Formula  Space group  Theory  Interband ε2 averaged over 800–2500 nm
Ga5Rh6Hf  Cmmm  r2SCAN meta-GGA  24
Ag6CuPd2  C2/m  r2SCAN meta-GGA  13
IrZrGe2  Immm  r2SCAN meta-GGA  23
Ga3Co2Zr  P6/mmm  r2SCAN meta-GGA  35
RuSc2GeSi  C2/m  r2SCAN meta-GGA  28
BiPdTi  I4/mmm  r2SCAN meta-GGA  29
In5Pd2Hf4  P2/m  r2SCAN meta-GGA  39
CuPd8Y3  R3m  r2SCAN meta-GGA  45